Computed values

When Se3W [P4/nmm, no. 129] is calculated with PBE (remark: doubtful), the density of states within about 0.2 eV of the Fermi level is 0.321 states/eV per atom.
We ran PBEsol on La2FeScO6 [P4/mmm] and found that its lattice constant a is 3.939 Å, its lattice constant c is 7.748 Å, its density is 6.557 g/cm³ and its mean distance to the nearest neighbour is 2.080 Å.